Calculated properties

Ga in place of one Si atom 4.2 Å below the Si-terminated TaSi2(10-12) surface by rev-vdW-DF2 => height of Ga relative to the top atomic plane of the clean surface -4.12 angstrom, Ga displacement from the ideal lattice site 0.05 angstrom, d_min(Ga–Si) 2.57 angstrom, d_min(Ga–Ta) 2.64 angstrom, net Bader charge of Ga -0.17 e, maximum atomic displacement d_max in the host 0.09 angstrom
substitutional Ga atom in the topmost atomic layer of the stepped Ru(10-15) surface by rev-vdW-DF2 => height of Ga relative to the top atomic plane of the clean surface 0.12 angstrom, Ga displacement from the ideal lattice site 0.12 angstrom, d_min(Ga–Ru) 2.67 angstrom, net Bader charge of Ga 0.22 e, maximum atomic displacement d_max in the host 0.07 angstrom
Ga substituting for one Si atom at a depth of 5.1 Å in Si-terminated PtSi(011), crystal axes b, a, c in order of increasing length by rev-vdW-DF2 => height of Ga relative to the top atomic plane of the clean surface -5.08 angstrom, Ga displacement from the ideal lattice site 0.04 angstrom, d_min(Ga–Pt) 2.52 angstrom, d_min(Ga–Si) 2.89 angstrom, net Bader charge of Ga 0.70 e, maximum atomic displacement d_max in the host 0.10 angstrom
single Ga_Si defect 2.5 Å beneath the Si-terminated t-MoSi2(112) surface by rev-vdW-DF2 => height of Ga relative to the top atomic plane of the clean surface -2.47 angstrom, Ga displacement from the ideal lattice site 0.03 angstrom, d_min(Ga–Si) 2.47 angstrom, d_min(Ga–Mo) 2.60 angstrom, net Bader charge of Ga 0.09 e, maximum atomic displacement d_max in the host 0.14 angstrom
substitutional Ga impurity at a lattice site 2.5 Å beneath the (111) surface of Mo by rev-vdW-DF2 => height of Ga relative to the top atomic plane of the clean surface -2.52 angstrom, Ga displacement from the ideal lattice site 0.07 angstrom, d_min(Ga–Mo) 2.59 angstrom, net Bader charge of Ga -0.10 e, maximum atomic displacement d_max in the host 0.08 angstrom